DFT results

Crystal  Symmetry  Case  Method  Theoretical smallest direct gap [eV]
C3H9ClSn  P21/m  -  HLE17  5.481
2H-copper aluminum oxide  -  sheared by +2.25% between the [1-100] and [0001] axes  GLLB-SC  4.208